Computed values

crystal & case & functional & remark & phononic thermal conductivity at 300 K with 1 × 10¹⁷ defects per cubic centimeter [W/m·K] & lattice thermal conductivity at 300 K for a defect concentration of 1 × 10¹⁸ cm⁻³ [W/m·K] & κ_lat(300 K) at a defect concentration of 1×10¹⁹ cm⁻³ [W/m·K] & κph (T = 300 K, N_def = 1 × 10²⁰ cm⁻³) [W/m·K] \\
\hline
4H-SiC & Rh_C center, polytype 4H, cubic (k) C site, charge state +1, direction-averaged, carrier scattering of phonons omitted & HSE06 (partly with r2SCAN force constants) + T-matrix and Boltzmann transport & the same calculation in r2SCAN missed its lab check on dopants that give free carriers; the defect's scattering is probably a little low; from a small supercell, whose images affect the defect strongly & 465 & 430 & 317 & 144 \\